{"formula": "hexagonal Ti2TaAlC2", "sg": "No. 194", "xc": "PET-OMat-S (machine-learned potential)", "remark": "without LO-TO splitting", "highest phonon wavenumber at q = 0 (without LO–TO splitting) [cm-1]": 651}
{"formula": "rhombohedral AlBP2", "sg": "No. 160", "xc": "optB88-vdW", "single-crystal elastic constant C33 [GPa]": 264.5, "single-crystal elastic constant C44 [GPa]": 61.86, "isotropic Poisson ratio (VRH)": 0.215, "Vickers hardness HV from an empirical formula [GPa]": 10.69, "polycrystalline longitudinal sound velocity [km s⁻¹]": 8.834, "transverse elastic wave velocity in the polycrystal [km s⁻¹]": 5.322}
{"formula": "zinc telluride", "case": "under biaxial strain of -1.2% in the (001) plane", "xc": "Stillinger-Weber (force field)", "lowest zone-center optical phonon frequency (negative if imaginary) [cm-1]": 280.4}
{"formula": "Ga4Sb3As", "sg": "P3m1", "xc": "WC", "near-Fermi-level density of states (DOS, window half-width ≈ 0.2 eV) [states/eV per atom]": 0.041}
{"formula": "HfSeO", "case": "sheet, +0.5% biaxial strain in its plane", "xc": "HSE06@PBE", "remark": "doubtful", "ionization energy [eV]": 3.94}
{"formula": "monoclinic CsCrP2Te7", "sg": "No. 5", "xc": "PW91", "magnetic moment [μB per atom]": 0.27}
{"formula": "monoclinic ordered Ga1.5Al0.5O3", "sg": "No. 8", "case": "pressure: 2.5 GPa", "xc": "PET-OMAD-S+D3(BJ) (machine-learned potential)", "average volume per atom [Å3/atom]": 9.9}
{"formula": "tetragonal iron distannide", "sg": "No. 123", "xc": "MACE-MPA-0 (machine-learned potential)", "E_form [eV atom⁻¹]": 0.11}
{"formula": "monoclinic ordered GeSe0.5Te0.5", "sg": "No. 8", "case": "-0.75% uniaxial deformation along [010]", "xc": "r²SCAN", "E(ε) − E(0) [meV/atom]": 0.305, "uniaxial stress (+ tensile, − compressive) [GPa]": -0.485}
{"formula": "tetragonal Ti2CuAl", "sg": "No. 123", "case": "same cell size and shape as Pt2CuAl", "xc": "PBE", "near-Fermi-level density of states (DOS, window half-width ≈ 0.2 eV) [states/eV per atom]": 1.129, "Fermi velocity averaged over the Fermi surface [10⁵ m/s]": 2.349, "ħω_p (directional average) [eV]": 3.740, "in-plane Drude plasma frequency [eV]": 4.041, "Drude plasma energy ħω_p along the c axis [eV]": 3.050, "ρ0λ averaged over transport directions [10⁻¹⁶ Ω m²]": 10.14}
{"formula": "Fe2Co3PtNi6", "sg": "Pm", "case": "+2% biaxial strain in the (010) plane, other dimensions held", "xc": "PBEsol", "magnetic moment [μB per atom]": 1.21}
{"formula": "rhombohedral Fe2Pt3", "sg": "No. 166", "case": "under biaxial strain of -0.5% in the (0001) plane", "xc": "EAM (force field)", "E(ε) − E(0) [meV/atom]": 0.751, "mean in-plane stress (negative in compression) [GPa]": -1.760}